Simulation summary

Ni2CuAl3 in P4/mmm, #123, Au(Cu) center, on 1 of 4 sublattice sites / HSE06 / energy of substitution -0.06 eV
PtRh2S4 in I41/amd, #141, As(S) center, on 1 of 16 sublattice sites / r2SCAN+SOC (remark: doubtful: it includes the strain energy of another functional's geometry) / energy of substitution 0.48 eV
Zn2HfO4 in Imma, B substituting for Zn (4-fold site), 1 in 8 / PBEsol / energy of substitution 1.45 eV
Ta2W3C5 in Cm, Mo substituting for W (site 2 of 2), 1 in 9 / PBEsol / energy of substitution 0.02 eV
GeSiN2O in Pc, #7, F(O) center (next to 1 Ge and 1 Si), on 1 of 8 sublattice sites / HSE06 / energy of substitution 1.37 eV
TaNi3 in Pm-3n, #223, Ti(Ta) center, on 1 of 8 sublattice sites / PET-OMat-S (machine-learned potential) / energy of substitution -0.21 eV
BaPtZn in P63/mmc, Rb substituting for Ba, 1 in 8 / vdW-DF3-opt1 / energy of substitution 1.53 eV
CuAlSeTe in Cc, #9, Sb(Te) center, on 1 of 8 sublattice sites / vdW-DF-cx (remark: doubtful: it includes the strain energy of another functional's geometry) / energy of substitution 1.26 eV
Ge6Si3C in Cm, Sn substituting for Ge (site 3 of 6), 1 in 18 / PBEsol (remark: doubtful: it relaxed to a cell whose proportions differ from the given one's by over 8%) / energy of substitution 0.66 eV
Hf2MoPtSi2 in Pmc21, #26, Ga(Si) center (site 1 of 2), on 1 of 8 sublattice sites / mBEEF (remark: doubtful: it includes the strain energy of another functional's geometry) / energy of substitution 0.52 eV
ScAlN2 in R3m, #160, S(N) center (next to 4 Sc), on 1 of 16 sublattice sites / PBEsol / energy of substitution 1.64 eV
RuWO5 in Pmma, #51, P(O) center (next to 2 Ru), on 1 of 20 sublattice sites / r²SCAN / energy of substitution 4.28 eV
Cu3N in Pm-3m, V substituting for Cu, 1 in 24 / r²SCAN (remark: doubtful: the run may have ended in a false, metastable or unconverged electronic or spin state) / energy of substitution 0.09 eV
PuOsB2 in Pnma, W substituting for Pu, 1 in 8 / r²SCAN (remark: doubtful: it includes the strain energy of another functional's geometry) / energy of substitution 2.67 eV
TaIrCu4 in F-43m, #216, Ag(Cu) center, on 1 of 16 sublattice sites / PBEsol / energy of substitution 1.26 eV
Sr4Ag in R-3m, #166, Pd(Ag) center, on 1 of 7 sublattice sites / HSE06 / energy of substitution -1.40 eV
Ca5In in P4/mmm, Ag substituting for In, 1 in 4 / PET-OMat-S (machine-learned potential) / energy of substitution 0.37 eV
Mn2FeSn3 in Cmmm, #65, Cd(Sn) center (site 1 of 2), on 1 of 18 sublattice sites / PBEsol / energy of substitution 1.22 eV
Ba2Pd6CuP in R-3m, Zn substituting for Cu, 1 in 4 / PET-OMat-S (machine-learned potential) / energy of substitution -0.74 eV
Zr3Pt4 in R-3, #148, Pd(Pt) center (site 1 of 3), on 1 of 16 sublattice sites / HSE06 (remark: doubtful: it includes the strain energy of another functional's geometry) / energy of substitution 0.44 eV
Y3Pd2Ga in P4/mmm, #123, Ti(Y) center (8-fold site), on 1 of 12 sublattice sites / HSE06 (remark: doubtful: it includes the strain energy of another functional's geometry) / energy of substitution 1.50 eV
SnTiO3 in P-1, Ga substituting for Sn, 1 in 6 / N12 / energy of substitution 0.93 eV
ZrTi2V3C6 in C2/m, #12, Mo(Ti) center, on 1 of 4 sublattice sites / r2SCAN+rVV10 (remark: doubtful: it includes the strain energy of another functional's geometry) / energy of substitution 2.02 eV
chalcopyrite ZnSnAs2, S(As) center, on 1 of 16 sublattice sites / BLYP (remark: doubtful: it includes the strain energy of another functional's geometry) / energy of substitution -0.37 eV